Computed values

Task: estimate the PBEsol result for a neutral H interstitial in rubidium scandium mercury bromide (RbScHgBr₆) [No. 149] (vs. pure elements, 27 atoms/cell).
Answer: defect formation energy 1.30 eV

Task: estimate the HSE06 result for U₂AsN₂ [No. 164].
Answer: density of electronic states g(E) within roughly 0.2 eV on either side of the Fermi level 0.295 states/eV per atom, spin polarisation near the Fermi level 99.99 % and maximum local spin moment 1.279 μ_B
Measurements on U2AsN2 (P-3m1) find an ordered moment of 1.3 μB (for U, 4.2 K).

Q: What does HSE06 give for the intermetallic TaW₂Mo(110) surface [No. 216] (d_slab = 4.5 Å)?
A: The calculated E_g is 0.00 eV.

Task: estimate the r2SCAN result for lanthanum iron aluminum carbide (La₂FeAlC) [No. 123].
Answer: transverse wave speed c_T in a polycrystalline solid 2.498 km s⁻¹ and elastic Debye temperature θ_D 293.8 K

Q: What does LDA give for the KClF₂(11-20) surface [No. 166] (d_slab = 6.5 Å)?
A: The E_vac − E_VBM is 6.23 eV.

Q: What does vdW-DF-cx give for intermetallic RuSn₂ [No. 140]?
A: The calculated E_g is 0.00 eV.

Q: What does HSE06 give for Ca2SnS2O2 [Pbam]?
A: The formation energy from the elements is -1.81 eV atom⁻¹.

Task: estimate the HSE06 result for a neutral missing In atom (site 5 of 6) in In₆PAs₄Sb [No. 156] (supercell of 36 atoms).
Answer: calculated E_gap (HOMO-LUMO) 0.000 eV

Q: What does rVV10 give for a neutral missing Se atom (4-fold site) in SnYSe₂O [No. 129] (supercell of 30 atoms)?
A: The density of electronic states g(E) within roughly 0.4 eV on either side of the Fermi level is 0.221 states/eV per atom.

Q: What does PET-OMat-S (machine-learned potential) give for a neutral missing W atom (15-fold site) in tungsten rhodium boride (W₃RhB₃) [No. 63] (vs. pure elements, 42 atoms/cell)?
A: The defect formation energy is 2.38 eV.

Q: What does BEEF-vdW give for a neutral O interstitial in Sr2Pd6BSi [C2/m] (30-atom cell)?
A: The density of electronic states g(E) within roughly 0.4 eV on either side of the Fermi level is 0.376 states/eV per atom.

Task: estimate the r2SCAN+rVV10 result for a neutral missing Mo atom (site 1 of 2) in tantalum tungsten molybdenum sulfide (TaWMo₂S₈) [No. 6] (vs. pure elements, 24 atoms/cell).
Answer: defect formation energy 6.57 eV

Q: What does PBEsol give for Cu substituting for Ni (site 1 of 3) in IrCo10Ni3 [P3m1] (11.1% Cu)?
A: The density of electronic states g(E) within roughly 0.4 eV on either side of the Fermi level is 1.067 states/eV per atom, the spin polarisation near the Fermi level is -46.08 %, the cell spin magnetic moment is 53.9 μ_B and the maximum local spin moment is 1.755 μ_B.

Q: What does PBEsol give for an In atom occupying a Ge lattice site (9-fold site) in barium palladium germanide (BaPd₆Ge₄) [No. 187] (substituted fraction x = 1/12)?
A: The density of electronic states g(E) within roughly 0.4 eV on either side of the Fermi level is 0.426 states/eV per atom.

Task: estimate the HSE06 result for a (100)-oriented surface of sodium indium gallium selenide (Na₂InGaSe₄) [No. 82] (d_slab = 16.8 Å).
Answer: surface energy γ 0.43 J/m²

Q: What does BEEF-vdW give for intermetallic TiZn₂Al₅ [No. 2]?
A: The density of electronic states g(E) within roughly 0.4 eV on either side of the Fermi level is 0.354 states/eV per atom.